First-principles data

DFT (r2SCAN) run on ZrNb2B4 in Immm finished: distance between nearest boron atoms = 1.86 Å, shortest Nb–B bond length = 2.41 Å, shortest Zr–B bond length = 2.50 Å
r2SCAN+rVV10 run on In₂Ge₃Br₈ in No. 12 finished: shortest Ge–Br bond length = 2.67 Å, shortest In–Br bond length = 3.21 Å
DFT (r2SCAN) run on YCaON in No. 123 finished: shortest Ca–O bond length = 2.42 Å, shortest Y–N bond length = 2.42 Å
r2SCAN+rVV10 run on C₃₀H₃₅N₃O₄ in No. 1 finished: shortest H–O bond length = 0.99 Å, shortest H–N bond length = 1.05 Å, shortest C–H bond length = 1.07 Å, shortest C–N bond length = 1.32 Å, distance between nearest carbon atoms = 1.34 Å, shortest C–O bond length = 1.36 Å
r2SCAN+rVV10 run on Sn₂Ca₅As₆ in No. 55 finished: shortest Sn–As bond length = 2.58 Å, shortest Ca–As bond length = 2.96 Å
DFT (r2SCAN) run on Pu₃B₂N₄ in No. 71 finished: shortest B–N bond length = 1.47 Å, shortest Pu–N bond length = 2.38 Å
r2SCAN+U run on anapaite (Ca₂Fe(PO₄)₂·4H₂O) finished: shortest H–O bond length = 0.99 Å, shortest P–O bond length = 1.53 Å, shortest Fe–O bond length = 2.03 Å, shortest Ca–O bond length = 2.31 Å
DFT (r2SCAN) run on PbKIF₂ in No. 63 finished: shortest Pb–F bond length = 2.38 Å, shortest K–F bond length = 2.65 Å, shortest K–I bond length = 3.57 Å
r2SCAN+rVV10 run on NaAuNpSe3 in Cmcm finished: shortest Au–Se bond length = 2.54 Å, shortest Np–Se bond length = 2.86 Å, shortest Na–Se bond length = 3.10 Å
r2SCAN+U run on CrCs₂H₄F₁₀ in No. 14 finished: shortest H–F bond length = 0.96 Å, shortest Cr–F bond length = 1.79 Å, shortest Cs–F bond length = 3.08 Å
r2SCAN+rVV10 run on UIn₃Sc₂Te₆ in No. 12 finished: shortest Sc–Te bond length = 2.95 Å, shortest U–Te bond length = 3.12 Å, shortest In–Te bond length = 3.28 Å
r2SCAN+rVV10 run on MoV₂Se₂S₄ in No. 156 finished: shortest V–S bond length = 2.37 Å, shortest Mo–Se bond length = 2.51 Å
r2SCAN+rVV10 run on InRb₂CsSb₂ in No. 72 finished: shortest In–Sb bond length = 2.92 Å, shortest Rb–Sb bond length = 3.61 Å, distance between nearest cesium atoms = 3.79 Å
DFT (r2SCAN) run on Ta2NbMo8 in C2/m finished: distance between nearest molybdenum atoms = 2.73 Å, shortest Nb–Mo bond length = 2.75 Å, shortest Ta–Mo bond length = 2.76 Å
DFT (r2SCAN) run on ZnIrTa in No. 63 finished: distance between nearest zinc atoms = 2.53 Å, shortest Ta–Ir bond length = 2.63 Å
DFT (r2SCAN) run on Pt₂YSi₂ in No. 139 finished: distance between nearest silicon atoms = 2.33 Å, shortest Pt–Si bond length = 2.45 Å, shortest Y–Si bond length = 3.17 Å